Computed values

When H at the [-111] Σ13 (431) symmetric tilt grain boundary in bcc Mo (solute coverage of one atom per 1.01 nm²) is calculated with DFT (PBEsol) (remark: only its sign in r2SCAN was checked against measurements), the free-surface minus interface segregation energy per solute atom (Rice-Wang, negative = embrittling), with the most stable site on either fracture surface is -0.56 eV. When WSi2 (space group I4/mmm) (C11b structure, in shear on (110) along [1-11], other stresses relaxed) is calculated with r2SCAN meta-GGA, the true stress in shear at 21% strain is 30.1 GPa, the true stress in shear at 24.5% strain is 30.7 GPa and the true stress in shear at 28% strain is 29.9 GPa. We ran scalar-relativistic r2SCAN on the isolated neutral Y–Pb diatomic system (lowest electronic state found, positive when Pb carries the partial positive charge) and found that its μ(R = 0.35 Å) is -3.59 D, its μ(R = 0.4 Å) is -3.40 D, its μ(R = 0.45 Å) is -1.11 D, its μ(R = 0.5 Å) is -1.97 D, its μ(R = 0.6 Å) is -5.02 D and its μ(R = 0.7 Å) is -5.66 D. When the etch step (*Ge)3GeH + HF(g) + HF(g) → (*Ge)3GeF + HF(g) + H2(g) (HF replacing H, with a second HF as the proton's relay) on Ge(111), with one H on each top Ge atom (1.25 nm² cell) is calculated with rev-vdW-DF2//r2SCAN+rVV10 (remark: r2SCAN+rVV10 missed its lab check on barriers), the activation barrier relative to the adsorbed reactants is 1.02 eV, the E_TS (relative to separated reactants) is 0.53 eV and the energy barrier for the back reaction from the adsorbed product complex is 1.42 eV. We ran r2SCAN with HSE06 band edges on Cr at an interstitial site (Cr_i) in ordered Hf0.5Zr0.5O2 (space group No. 65) (remark: a lower state may be missing; a further charge may be stable; the carriers may be the host's own; a charge may not be stable) and found that its most positive stable charge state is 5 e. When C2H6 adsorbed on N-terminated ε-TaN(10-11) is calculated with r2SCAN+rVV10//rev-vdW-DF2 (remark: the same calculation in rev-vdW-DF2 missed its lab check on binding energies), the harmonic ΔG_ads at 200 °C, 10 Pa is 0.40 eV, the harmonic ΔG_ads at 300 °C, 10 Pa is 0.62 eV and the harmonic ΔG_ads at 400 °C, 10 Pa is 0.83 eV. We ran PBE0-D3(BJ)//ωB97X-D3(BJ) on NiCl2 + N2H4 → Ni(NH2NH)Cl + HCl (gas-phase protonolysis) (remark: the same calculation in ωB97M-V missed its lab check on transition metals' reaction enthalpies; a ground state's spin is unsure) and found that its Δ_rH(298 K) is 48.7 kJ mol⁻¹. When the 10 O atoms (those within 4 Å of the defect) at an O vacancy (charge 0; the missing O was bonded to 3 In; nearest metals In at 1.9 Å, In at 2.1 Å, In at 2.4 Å, Ga at 3.3 Å and Ga at 3.6 Å) in reduced-density amorphous InGaZnO4 (ρ = 4.75 g cm⁻³) is calculated with r2SCAN meta-GGA (remark: not checked against measurements; a learned potential made the glass), the site-averaged initial-state O 1s CLBE shift relative to the same sites without the defect is 0.13 eV.